Calculated properties

[r²SCAN+rVV10] hydroxylated anatase TiO2(001) surface (4.7 terminal OH/nm²), surface O atom (bonded to 2 Ti, and to Si of the adsorbate; 0.9 Å below the adsorbate-free surface's top heavy atom) beside intact adsorbed SiH2Cl2, adsorbed at an areal density of 0.78/nm² (remark: the real surface's full reconstruction is left out; partly dissociated, with a bond stretched by over 18%): minimum O–Ti bond length = 1.99 Å, max. O-Ti bond distance = 2.11 Å, surface–adsorbate O–Si bond length = 1.65 Å